First-principles data

1. AlHfNbO6(100) surface (P42nm, No. 102), 9.3 Å thick: DFT (PBEsol) calculated lowest direct bandgap 2.620 eV
2. NaBi3O4Br2(110) surface (Amm2, No. 38), 7.8 Å thick: r2SCAN meta-GGA calculated lowest direct bandgap 2.805 eV
3. PbN3Br(010) surface (Pnma, No. 62), 6.3 Å thick: r2SCAN+rVV10 calculated lowest direct bandgap 2.530 eV
4. tetragonal Na3SbS4 (P-421c): r2SCAN+D3(BJ)-ATM calculated lowest direct bandgap 2.407 eV